formula; space group; functional; remark; E_f [eV per atom]
monoclinic VPb2Cl6; C2/m; rVV10; -; -1.34
tetragonal ScZrV2As2; I4mm; r2SCAN+SOC; -; -1.01
monoclinic TiWGeSi3; C2; AM05; doubtful: it includes the strain energy of another functional's geometry; -0.48
rhombohedral PtPb3SeTe3; R3m; r²SCAN; -; -0.37